- an α-In2Se3-type monolayer of Al2S2Se (S-Al-Se-Al-S from the bottom), in a form with sixfold metals and the middle anion off-centre, on the polar form's lattice: r²SCAN (remark: not checked against measurements) energy relative to the polar form 75.79 meV per 5-atom cell
- the reaction WO2Cl2* → WO2Cl* + Cl* on Si-terminated tetragonal WSi2(112) precovered with 5.6 I per nm², 1.24 nm² cell: optB88-vdW//rev-vdW-DF2 (remark: the same calculation in rev-vdW-DF2 missed its lab check on clean surfaces' barriers; the saddle has no imaginary mode on a rigid slab; the surface itself rearranges; counts from the reactant's rearranged layer; the top may be too high, as its layer is in a higher form than the reactant's; may include a further rebuilding of the surface) energy of the transition state relative to the gas-phase reactant -0.71 eV, energy of the transition state less that on the clean surface, both relative to the gas 1.53 eV
- Si2H6* ⟶ SiH3SiH2* + H* on a 15.8 nm⁻² Si-precovered, Si-terminated PtSi(011) surface (b < a < c), 1.58 nm² cell: r²SCAN+rVV10//rev-vdW-DF2 (remark: not checked against measurements; the surface itself rearranges; the layer rearranges into a lower form than its reference; an adsorbed state may be short-lived; the search may have missed a lower arrangement of the layer) reaction energy (each species adsorbed separately) -1.29 eV
- AlSb (F-43m) with Ge on 1.56% of the Sb sites (2.7×10²⁰ cm⁻³), periodic array of neutral dopants, at the undoped r2SCAN+rVV10 lattice, no spin-orbit coupling: TASK on r²SCAN geometries (remark: not checked against measurements) Fermi level below the valence band edge (undoped host with as many holes in jellium) 0.115 eV
- reaction Ir(EtCp)(cod)* → Ir(cod)* + (EtCp)* on Ir(100), cod: 1,5-cyclooctadiene: harmonic transition-state theory on RPBE//rev-vdW-DF2 (remark: DFT didn't follow the whole path) log10 of the backward rate constant in s⁻¹ (300 °C, per site at unit coverages) -19.3, log10 of the reaction probability per collision from the gas (300 °C) -8.9
- Ni(iPr-amd)2 adsorbed on Ni/Si-terminated NiSi(111) precovered with 1.3 N(CH3)2 per nm², 1.54 nm² cell, iPr-amd: N,N'-diisopropylacetamidinate: rev-vdW-DF2 (remark: the layer rearranges into a higher form than its reference, and a lower one may exist) shortest bond from adsorbate Ni to surface Si 2.21 Å, shortest bond from adsorbate Ni to surface Ni 2.69 Å, shortest bond from adsorbate N to surface Si 1.83 Å, longest C-C bond length within the adsorbate 1.54 Å, longest Ni-N bond length within the adsorbate 2.25 Å, longest C-N bond length within the adsorbate 1.50 Å
- clean β-Si3N4(0001) slab, C atom (in C8H12Pt; bonded to H and 2 C, and to Si of the surface) of reacted Pt(MeCp)Me3 (split into C9H15Pt (on N and Si) and H (on N)), coverage 0.67 per nm²: PBEsol ΔSCF on r²SCAN+rVV10 geometries (remark: its lab check passed, but had no case like this; the surface is metastable, as it has a lower form; other products may be lower) core-level C 1s binding energy (from the vacuum level of the adsorbate-free surface, calibrated to one measured line) 289.99 eV
- c-In2O3, C_{O}–H_{i} complex, charge 0, spin 1/2, about C1 symmetry, nucleus: O with 4 In at 2.18 to 2.25 Å and 1 H at 2.19 Å, 2.83 Å from the atom with the most spin: PBEsol on HSE06 geometries (remark: this charge is never the stable one) isotropic ¹⁷O hyperfine coupling a -13.6 MHz, axial ¹⁷O hyperfine coupling b (A∥ = a + 2b) -8.13 MHz, quadrupole coupling eQVzz/h of ¹⁷O 1.01 MHz, net spin on the atom (in its Voronoi cell) 0.050 electrons
- bare anatase TiO2(001) after chlorine-for-oxygen substitution (3.1 O nm⁻² replaced, Cl:O exchange ratio 2:1), reaction O(surface) + 2 HCl(g) → 2 Cl(surface) + H2O(g), 1.28 nm² cell: HSE06//r²SCAN+rVV10 (remark: not checked against measurements; a rebuilt layer, which a real surface needn't reach; the starting surface has a lower form) mean reaction energy (from 1.6 per nm² up to this coverage) -0.65 eV
- C [Fd-3m, no. 227], O_{C}–S_{C} complex, charge +2, atom: S with 3 C at 1.68 Å and 1 O at 2.17 Å, part of the defect: PBEsol ΔSCF on r²SCAN geometries (remark: such values missed their lab check, which had only other elements; one k-point can split like atoms by about 0.3 eV) core-level S 2p binding-energy shift (relative to S on C's site at charge +2) -2.59 eV
- clean (110) surface of molybdenum, surface Mo atom (bonded to 10 Mo, and to Si of the adsorbate; level with the adsorbate-free surface's top heavy atom; one of 4 alike) beside reacted SiBr4 (split into BrSi (on Mo) and 3 × Br (on Mo)), coverage 0.89 per nm²: PBEsol ΔSCF on r²SCAN+rVV10 geometries (remark: its lab check passed, but had no case like this; other products may be lower) core-level Mo 3d5/2 binding energy (from the Fermi level, calibrated to one measured line) 227.56 eV, core-level Mo 3d5/2 binding-energy shift (relative to the substrate's own line) -0.34 eV
- diamond cubic Si [Fd-3m, no. 227], Bi_{Si}–V_{Si} complex, charge -1, spin 1, about C3v symmetry, nucleus: Si with 4 Si at 2.36 to 2.37 Å, 3.92 Å from the atom with the most spin, mean of 6 alike: DD-PBE0 on HSE06 geometries net spin on the atom (in its Voronoi cell) 0.029 electrons
- gaseous SiMe2F2, name: difluorodimethylsilane: binary-encounter-Bethe (BEB) theory on G0W0 levels//ωB97X-D3(BJ) (remark: not checked against measurements) total electron-impact ionization cross section at 12 eV 0.0232 Å², total electron-impact ionization cross section at 15 eV 0.397 Å², total electron-impact ionization cross section at 20 eV 2.45 Å², total electron-impact ionization cross section at 30 eV 6.02 Å², total electron-impact ionization cross section at 50 eV 9.38 Å², total electron-impact ionization cross section at 70 eV 10.4 Å²
- second transition state in the aqueous oxidation of the In-As bond of In(OH)2(H2O)-AsH2 (a cluster model of InAs) by H2O2, 3 further explicit waters, etchant at 1 mol/L, multistep oxidation; at this point: In-As breaks: B3LYP-D4/C-PCM In-As distance (bond to the leaving group) 3.227 Å, magnitude of the imaginary frequency 42 cm-1
- 4H-SiC(0001) with 1 ML OH (one per top Si atom), reaction O-H* + SiH3(NiPr2) → O-SiH3* + HNiPr2 (first ligand exchange), 0.98 nm² cell: rev-vdW-DF2//r²SCAN+rVV10 (remark: not checked against measurements; on the hexagonally stacked one of this polytype's two terraces; the by-product is still bonded) reaction energy (from the separated reactants to the adsorbed products, before desorption) -0.18 eV
- amorphous In-Ga-Zn-O (In:Ga:Zn = 2:3:1), O atom (bonded to 2 In and 1 Ga at 1.83 to 2.09 Å), defect-free, quenched sample 5: HSE06 on r²SCAN geometries (remark: such values missed their lab check; a learned potential made the glass) quadrupole coupling C_Q of ¹⁷O 5.62 MHz
- wurtzite ZnO [P63mc, no. 186], N_{O}–Na_{Zn} complex, charge -1, spin 1/2, about C3v symmetry, nucleus: O with 3 Zn at 1.91 to 1.92 Å and 1 Na at 2.17 Å, 3.6 Å from the atom with the most spin, mean of 3 alike: HSE06 principal ¹⁷O hyperfine value (smallest in size) 0.11 MHz, principal ¹⁷O hyperfine value (middle in size) 0.14 MHz, principal ¹⁷O hyperfine value (largest in size) -2.34 MHz, core-polarization part of the isotropic ¹⁷O hyperfine coupling 0.51 MHz
- the gas-phase abstraction MoH2(EtCp)2 + H → MoH(EtCp)2 + H2: ωB97X-D3(BJ) reaction entropy at 298 K and 1 bar 18.6 J/(mol K), zero-point contribution to the reaction enthalpy 1.1 kJ/mol
- W single atom on pristine 1T-phase PtSe2 monolayer, free-standing: rev-vdW-DF2 on r²SCAN+rVV10 geometries (remark: not checked against measurements; at its deepest site the atom has taken the place of one Pt, which it pushed off) barrier to pass through the sheet from its deepest site 0.92 eV
- monoclinic ZrO2, Al_{Zr}–La_{Zr} complex, charge -2, atom: O with 1 Al at 1.84 Å, 1 Zr at 2.07 Å and 1 La at 2.32 Å, 1.8 Å from the defect: HSE06 ΔSCF on r²SCAN geometries (remark: such values missed their lab check) core-level O 1s binding-energy shift (relative to the same site in the perfect crystal) -0.93 eV, core-level O 1s binding-energy shift (relative to the mean over O's sites in the perfect crystal) -1.18 eV
- amorphous In-Ga-Zn oxide (In:Ga:Zn = 3:2:1), O atom (bonded to 2 In, 1 Ga and 1 Zn at 1.94 to 2.53 Å), defect-free, quenched sample 7: HSE06 on r²SCAN geometries (remark: such values missed their lab check; a learned potential made the glass) quadrupole coupling C_Q of ¹⁷O 3.39 MHz
- α-quartz GeO2, Al_{Ge}–P_{Ge} complex, in its lowest form at each charge: DD-r²SCAN (remark: the supercell may bias an open shell's anisotropy; not checked against measurements) slope of the formation energy with tensile biaxial strain in the (001) plane (charge +1, Fermi level at the valence band top) 19 meV/%, slope of the formation energy with tensile strain under uniaxial stress along [100] (charge +1, Fermi level at the valence band top, minimum over orientations) -7 meV/%, slope of the formation energy with tensile strain under uniaxial stress along [100] (charge +1, Fermi level at the valence band top, maximum over orientations) 23 meV/%
- alpha-Al2O3 [R-3c, no. 167], Ca_{Al}–N_{O} complex, charge -1, spin 1/2, about C1 symmetry, nucleus: Al with 5 O at 1.87 to 1.99 Å and 1 N at 1.90 Å, 1.9 Å from the atom with the most spin: PBEsol on HSE06 geometries quadrupole coupling eQVzz/h of ²⁷Al -5.07 MHz, net spin on the atom (in its Voronoi cell) 0.002 electrons
- cubic Y2O3 [Ia-3], F on O's site next to Si on Y's site, charge +2, C1 symmetry, local vibrational mode: the highest of 4, mainly a stretch of O-Si: r²SCAN share of the mode's kinetic energy (on an O 1.68 Å from the defect's Si) 0.46, share of the mode's kinetic energy (on the defect's Si) 0.42, share of the mode's kinetic energy (on an O 1.69 Å from the defect's Si) 0.06, angle of the motion from a ⟨110⟩ direction (for the defect's Si) 15 degrees
- a-GaZnO (Ga:Zn = 2:1), Ga atom (bonded to 4 O at 1.79 to 1.89 Å), defect-free, quenched sample 7: HSE06 on r²SCAN geometries (remark: such values missed their lab check; a learned potential made the glass) quadrupole coupling C_Q of ⁷¹Ga -14.9 MHz
- atomic P on the ferromagnetically ordered Ni(100) surface, 1.8 P atoms/nm², most stable site: rev-vdW-DF2 vibrational frequency of P in the fixed host (lowest of three modes) 273 cm⁻¹, vibrational frequency of P in the fixed host (middle of three modes) 276 cm⁻¹, vibrational frequency of P in the fixed host (highest of three modes) 292 cm⁻¹
- α-cristobalite SiO2(101) with 4.9 single silanols per nm², band of the bend of OH bonded to Hf and Si (one mode per cell) at the reacting site after the step O-HfCl3* + glycol → O-HfCl2(OCH2CH2OH)* + HCl (earlier: HfCl4 binds at O-H and loses Cl as HCl), 1.6 nm² cell: r²SCAN+rVV10 (remark: such values missed their lab check in r2SCAN+rVV10; the product may have lower forms) harmonic wavenumber 1062 cm-1
- low-density amorphous InGaZnO4 (5.53 g/cm³), nearest metal to an H on metal at an O vacancy holding one H (charge -1; with two electrons trapped on metals): r²SCAN (remark: such values missed their lab check; a learned potential made the glass; some sites may ionize in a larger cell; some sites aren't minima in HSE06; some sites include a lasting rearrangement of the glass; most sites are probably less stable than at charge +1) size of the quadrupole coupling C_Q of ⁷¹Ga (mean over 15 sites where that is Ga) 20.9 MHz, size of the quadrupole coupling C_Q of ⁷¹Ga (lowest of 15 sites where that is Ga) 11.0 MHz, size of the quadrupole coupling C_Q of ⁷¹Ga (highest of 15 sites where that is Ga) 33.7 MHz, scatter (1σ) of the size of the quadrupole coupling C_Q of ⁷¹Ga (over 15 sites where that is Ga) 6.9 MHz
- TiC (titanium carbide) [Fm-3m, no. 225], Na_{Ti} defect, rich limits set by the pure elements or spontaneous vacancies, ignoring other compounds: PBEsol on r²SCAN geometries (remark: not checked against measurements) solution energy (Ti-rich, Na from bulk Na) 6.87 eV, solution energy (C-rich, Na from bulk Na) 6.20 eV
- Si2H6* on CoSi2(111) (Si-terminated) with 9.0 Cl per nm² pre-adsorbed, 1.12 nm² cell: rev-vdW-DF2 (remark: the surface itself rearranges; may include a further rebuilding of the surface) net Bader charge on the adsorbate 0.01 e, work function change on adsorption 0.01 eV, highest harmonic wavenumber of the adsorbate 2172 cm-1
- H-terminated Ge(111) (one H per top Ge atom) with 7.2 H per nm² replaced by Br, 1.25 nm² cell: rev-vdW-DF2//r²SCAN+rVV10 (remark: r2SCAN+rVV10 missed its lab check on level shifts) shift of the vacuum level from the unmodified surface (against the potential deep in the slab) 1.16 eV
- exit-channel complex of the gas-phase WH(O)2Cl + SiH4 → WH2(O)2 + SiH3Cl ligand exchange, singlet: r²SCAN-D4//ωB97X-D3(BJ) (remark: not checked against measurements) enthalpy at 298 K relative to the separated reactants 39.0 kJ/mol